Q: What does r2SCAN give for GaAsO4·H2O (space group C2/c)?
A: The hole mass 13° off [101̄] is 2.0 m_e, the hole eff. mass (b direction) is 2.6 m_e and the hole mass 8° off [101] is 2.9 m_e.

Task: estimate the r²SCAN+U result for TlNi3O6 (space group C2/m).
Answer: hole mass 11° off [101] 1.5 m_e, hole eff. mass (b direction) 4.6 m_e and hole mass 4° off [101̄] 7.9 m_e

Task: estimate the r²SCAN+rVV10 result for BSeF (space group C2/m).
Answer: hole eff. mass (b direction) 0.16 m_e, hole effective mass along the c axis 4.5 m_e and m_h* along a 8.0 m_e

Q: What does r2SCAN give for Na₂ZrTeS₂ (space group C2/m)?
A: The hole mass 3° off [101] is 0.25 m_e, the hole eff. mass (b direction) is 1.1 m_e and the hole mass 2° off [101̄] is 1.6 m_e.